DFT results

We ran rev-vdW-DF2//r2SCAN+rVV10 on the etch step (*N)2(*NH)SiF + HF(g) + H2O(g) → (*N)2SiF2···*NH2 + H2O(g) (HF adding across the Si-N back bond (to *NH), with H2O as the proton's relay) on β-Si$_{3}$N$_{4}$(0001) with a NH$_{2}$ coverage of 6.0 nm⁻² and a NH coverage of 6.0 nm⁻² (1.50 nm² cell) (remark: not checked against measurements) and found that its coadsorption energy of the two molecules before reaction (negative = bound) is -1.29 eV, its ΔE$_{r}$ from isolated reactants to desorbed products is 0.18 eV, its ΔE from separated reactants to adsorbed products, prior to desorption is -0.38 eV and its reaction energy of the product desorption step is 0.56 eV.
We ran DFT (LDA) on perovskite CaTiO3 with 1 K for Ca and 1 Ta for Ti in 8 formula units (one quasi-random cell, stress-free, space group P1, pseudocubic axes a ≤ b ≤ c) (remark: not checked against measurements; the perovskite cell's tilts and polarity may come from its cation order) and found that its average inter-octahedral bond angle at the shared anions is 155.0 degrees and its max. cell-angle deviation from 90° is 0.9 degrees.